First-principles data

With r2SCAN, we obtain for cleavage along a (111) plane doped with Pd at Cu sites in cubic copper (Cu) [No. 225] (4.52 Pd atoms/nm² (1 per 4 primitive surface cells), charge-neutral supercell, cleaved between atomic layers 2.06 Å apart) a traction (at a rigid opening of 0.25 Å) of 18.5 GPa, a traction (at a rigid opening of 0.45 Å) of 21.7 GPa, a traction (at a rigid opening of 0.65 Å) of 20.6 GPa, a traction (at a rigid opening of 0.9 Å) of 17.0 GPa, a traction (at a rigid opening of 1.4 Å) of 10.0 GPa and a traction (at a rigid opening of 2.2 Å) of 3.73 GPa.
With HSE06 on r²SCAN geometries, we obtain for an O atom (bonded to 2 Ga and 1 Zn at 1.79 to 1.96 Å) in amorphous InGaZnO_x (In/Ga/Zn molar ratio 1/3/6) (quenched, defect-free, sample ID 1) (remark: such values missed their lab check; a learned potential made the glass) a quadrupole coupling C_Q of ¹⁷O of 5.08 MHz.
Calculations on Os on Zr's site in monoclinic ZrO2 [P21/c] (net spin 2 μB at charge +2 and 3 μB at charge +1) with DD-r²SCAN + one-dimensional multiphonon theory with HSE06 coupling (remark: a lower electronic state was found; the carrier changes its orbital on the way; the host also self-traps holes; from an extrapolated curve; such values missed their lab check badly, and real capture can be far faster) yield a direct multiphonon capture cross-section at 300 K (hole capture at charge +1) of 7.4e-18 cm².
With r²SCAN-D4//PBE0-D3(BJ), we obtain for the gas-phase reaction ZnCl(NMe2) → ZnCl + NMe2 (remark: not checked against measurements) a bond dissociation enthalpy at 298 K of 254.6 kJ/mol.
With transition-state theory on rev-vdW-DF2//r²SCAN+rVV10, we obtain for the reaction O-H* + Hf(MeCp)2Me(OMe) → O-Hf(MeCp)2Me* + MeOH (Hf(MeCp)2Me(OMe) = methoxo(methyl)bis(methylcyclopentadienyl)hafnium) on OH-terminated amorphous SiO2 (4.1 OH nm⁻²) (supercell area 1.45 nm², p_gas = 10 Pa) (remark: this method missed its lab check on sticking probabilities; one patch of a glass that a learned potential made; the reference surface relaxed to a lower form; the slab has a lower form) a log10 of the rate constant of the reaction from the adsorbed state in s⁻¹ (250 °C) of 3.9.
Calculations on the reaction Ru(EtCp)2 → C14H17Ru* + H* (by C-H scission, and then H2O leaves to the gas; Ru(EtCp)2 = bis(ethylcyclopentadienyl)ruthenium) at a full inhibitor layer of aniline (bound by aniline + OH* → C6H6N* + H2O; 4.2 per nm²), less one molecule per cell, on Cu2O(100) with bridging OH at an areal density of 5.6/nm², standing in for copper's native oxide (1.43 nm² supercell) with rev-vdW-DF2//r²SCAN+rVV10 (remark: not checked against measurements; an unconfirmed saddle) yield a transition-state energy (relative to the separated reactants) of 0.83 eV, an activation barrier (from the adsorbed state) of 1.52 eV and a shift of the transition-state energy by the inhibitor (inhibited less uninhibited surface, each at its best site) of 0.13 eV.
Calculations on the reaction Al-O + H2O → Al-OH + H-O of one molecule with one Al-O bond in amorphous Zr2Al2O7 (at one 2.08 Å bond picked as typical, with the attacked Al bonded to 5 O, and the leaving O to 2 Al and 2 Zr at angles of 91°, 94° and 109° to the bond) with rev-vdW-DF2 on r²SCAN+rVV10 geometries (remark: barely checked against measurements; a learned potential made the glass; other bonds change too; probably about 0.2 eV too low, to judge by coupled cluster on molecules; the search is unsure in glasses with a metal) yield a transition-state energy (relative to the free gas and the empty glass) of 1.78 eV and an activation barrier (from the molecule's lowest state beside the bond) of 0.69 eV.
Calculations on a Ga atom (bonded to 4 O; 3.77 Å from the defect) at interstitial H (charge +1; as a hydroxyl; nearest metals Zn at 2.4 Å, Ga at 2.6 Å, Ga at 2.6 Å, Zn at 2.8 Å and Zn at 2.8 Å) in amorphous Ga-Zn oxide (Ga:Zn = 5:1) with r2SCAN (remark: not checked against measurements; a learned potential made the glass; without the cell's charged background, about 0.2 eV higher per unit of positive charge; with the core hole its sign may differ) yield an initial-state Ga 1s binding-energy shift (relative to its element's mean in the defect-free film) of 0.24 eV and an initial-state Ga 1s binding-energy shift (relative to the same atom without the defect) of 0.16 eV.
Calculations on the aqueous cleavage of the Si-N bond of Si(NH2)2(OH)-NHSiH3 (a cluster model of silicon nitride) by water (helped by ethylenediamine) (3 further explicit waters, etchant at 1 mol/L, associative path) with PBE0-D3(BJ)/SMD//B3LYP-D4 (remark: this method missed its lab check; the change with temperature is unreliable; ωB97M-V's Si-N barriers are far below those from measured etch rates) yield a log10 of the Eyring rate per bond in s⁻¹ (80 °C, 1 mol/L of etchant) of 2.9.
With binary-encounter-Bethe (BEB) theory on Hartree-Fock orbitals with an ωB97M-V threshold, we obtain for gaseous Al(iPr)3 (name: triisopropylaluminium) (remark: not checked against measurements) a total electron-impact ionization cross section at 10 eV of 0.629 Å², a total electron-impact ionization cross section at 12 eV of 1.43 Å², a total electron-impact ionization cross section at 15 eV of 3.88 Å², a total electron-impact ionization cross section at 20 eV of 10.2 Å², a total electron-impact ionization cross section at 30 eV of 19.4 Å² and a total electron-impact ionization cross section at 50 eV of 26.8 Å².
With transition-state theory on r²SCAN+rVV10, we obtain for MoCl5 adsorbed on a full inhibitor layer of 2,2,6,6-tetramethyl-3,5-heptanedione (enol) (bound by Hthd + NH2* → C11H19O2* + NH3; 1.7 per nm²), less one molecule per cell, on amorphous Si3N4 with 4.3 NH2 and 4.3 NH per 100 Å² of surface (1.16 nm² supercell) (remark: not checked against measurements; one patch of a glass that a learned potential made; the adsorbed precursor is ionized, so this holds only at about one per cell; the reference layer relaxed to a lower form; the slab has a lower form; with estimated vibrations) a Arrhenius activation energy of molecular desorption (400 °C) of 1.00 eV, a log10 of the prefactor of molecular desorption in s⁻¹ (400 °C) of 16.5, a log10 of the rate constant of molecular desorption in s⁻¹ (250 °C) of 6.9, a log10 of the rate constant of molecular desorption in s⁻¹ (400 °C) of 9.1 and a log10 of the rate constant of molecular desorption in s⁻¹ (550 °C) of 10.4.
With TASK on r²SCAN geometries, we obtain for SiGe (F-43m) with Tl replacing 1.56% of the Ge atoms (3.7×10²⁰ cm⁻³) (periodically doped ordered alloy, neutral impurities, r2SCAN cell parameters from before doping, excluding SOC) (remark: the same calculation in HSE06 missed its lab check) an optical effective mass of the holes of 0.294 m_e and a unscreened plasma energy of 1.31 eV.
With PBEsol, we obtain for the Σ61 (954)[-111] symmetric tilt grain boundary in fcc Al (remark: the same calculation in r2SCAN missed its lab check) a grain boundary energy of 0.530 J/m².
With HISS, we obtain for O vacancy in the vicinity of the a-InGa3Zn2O8/a-HfO2 interface (0.7 Å into the amorphous InGa3Zn2O8 from interface 2, total charge +2, reaction: H in the O vacancy + H on a nearby anion → the vacancy + H2) (remark: one path at one site in one model; the reactants have a lower arrangement; the start differs between HSE06 and r2SCAN; not checked against measurements) a forward barrier of 0.93 eV and a reaction energy (final less initial state) of 0.72 eV.
Calculations on the gas-phase dissociation ScCl3(NCMe)⁻ → ScCl2(NCMe) + Cl⁻ (NCMe: acetonitrile) with ωB97M-V//ωB97X-D3(BJ) (remark: not checked against measurements) yield a dissociation energy at 0 K of 2.73 eV.
With optB88-vdW//rev-vdW-DF2, we obtain for SiF2N(CH3)2(a) → N(CH3)2(a) + SiF2(a) at the Si-terminated Mo3Si(110) surface (remark: not checked against measurements) a reaction energy (each species adsorbed separately) of 0.70 eV.